{"compound": "HfO2(001) (monoclinic, clean surface)", "system": "surface O atom (bonded to 2 Hf, and to Mo of the adsorbate; 0.1 Å above the adsorbate-free surface's top heavy atom) beside reacted MoO2Cl2 (split into ClMoO2 (on Hf and O) and Cl (on Hf)), adsorbate coverage of 0.95 per nm²", "method": "r²SCAN+rVV10", "remark": "the surface is metastable, as it has a lower form; other products may be lower", "shortest O-Hf bond distance [Å]": 2.15, "maximum bond distance r_max(O–Hf) [Å]": 2.18, "substrate–adsorbate bond distance d(O–Mo) [Å]": 1.90}